First-principles data

Q: What does r2SCAN+rVV10 give for a surface Ni atom (bonded to 6 Al and 4 Ni, and to C of the adsorbate; 0.1 Å above the adsorbate-free surface's top heavy atom) beside intact adsorbed CF2 on bare NiAl(110) (coverage 1.08 per nm²) (remark: at best metastable, as a reacted form is lower)?
A: The Ni-Al bond length (min) is 2.51 angstrom, the length of the longest nickel–aluminum bond is 2.57 angstrom, the shortest Ni-Ni bond distance is 2.93 angstrom, the longest Ni-Ni bond distance is 2.96 angstrom and the Ni(surface)-C(adsorbate) bond distance is 1.79 angstrom.